According to HSE, CeSc₆In₉(BO₃)₁₆ [R3̄, No. 148] has a volume of 10.5 Å³/atom.

At the r²SCAN level, CaCu₂Ga₂ intermetallic [I4/mmm, No. 139] shows a magnetic moment of 0.00 μB/atom.

At the r²SCAN level, Mn2Ni2RhBi4 [P42/m] shows a density of 9.89 g/cm³, an energy above competing phases of 169 meV/atom, a cohesive energy of 3.41 eV/atom and a states at Fermi level of 0.59 per eV per atom.

At the r²SCAN level, strontium lead platinum oxide (SrPbPt₂O₆) [P2₁/m, No. 11] shows a shear modulus of 32 GPa and a Young's modulus of 84 GPa.